DFT results

mBJ run on HfZr₂TiO₈ (Pmm2) finished: calculated band gap = 3.71 eV
PBEsol run on CoAuSi₂As₂ (R3m) finished: cell volume per atom = 16.5 Å³/atom
PBE+D3(BJ) run on WRuO₄ (P-6m2) finished: density = 8.297 g/cm³, mean NN distance = 2.041 angstrom, unit-cell edge length a = 2.855 angstrom, unit cell dimension c = 9.893 angstrom, average of the 6 shortest interatomic distances from the Ru site = 2.028 angstrom
Tersoff (force field) run on 10H-SiC (P3m1), ε_[1-100] = +2%, uniaxial finished: energy relative to the unstrained structure = 5.586 meV per atom, longitudinal stress in uniaxial tension (+) or compression (−) = 9.089 GPa
PBEsol run on NbP (I41md), -0.5% biaxial strain in the (001) plane finished: softest optical mode frequency at q = 0 (negative if unstable) = 186.5 1/cm
PW91 run on ScTeCl, 2D slab, uniaxially strained by -2% along a shortest lattice vector finished: calculated lowest direct band-gap energy E_dir = 2.148 eV
LDA run on Sr₂TiRuO₆ (P4/mmm) finished: DOS within ~0.2 eV of E_F = 0.346 states/eV per atom
r²SCAN+SOC run on ThSi2 (Fm-3m) finished: DOS within ~0.2 eV of E_F = 0.689 states/eV per atom, total-energy difference E − E_I41/amd = 850.9 meV per atom